Calculated properties

compound; symmetry; case; measured; theory; workfunction [eV]
IrTaCa; P4/nmm; (101) facet, 11.2 Å thick layer; -; vdW-DF-C09; 3.33
PtTa5; Cmmm; (100) facet, 10.0 Å thick layer; -; r2SCAN meta-GGA; 3.91
BaRuP; P4/nmm; (100) surface, 4.0 Å film; -; vdW-DF2; 3.74
LaNiSnSi; Cmcm; (001) surface, 4.3 Å film; -; DFT (PBEsol); 4.11
In3Te; Pnma; (001) facet, 16.1 Å thick layer; -; r2SCAN meta-GGA; 4.00
Ni6SnTe2; I4mm; (100) surface, 3.7 Å film; -; r2SCAN+SOC; 4.52
Zn2Pt2Ti; C2/m; (110) facet, 9.8 Å thick layer; -; HSE06 hybrid DFT; 4.85
Mg3ZnAl; C2/m; (110) surface, 8.4 Å film; -; DFT (PBEsol); 3.57
Ir2TbGe2; P4/nmm; (100) facet, 6.3 Å thick layer; -; DFT (PBEsol); 4.20
α-titanium; -; (10-11) facet, 11.0 Å thick layer; Ti (P63/mmc): work function = 4.33 eV (clean surface in vacuum); DFT (PBEsol); 4.10
La3Sb; Pm-3m; (311) facet, 8.9 Å thick layer; -; vdW-DF3-opt1; 3.04
AuMgSr2; P4/mmm; (110) facet, 8.1 Å thick layer; -; TASK; 1.79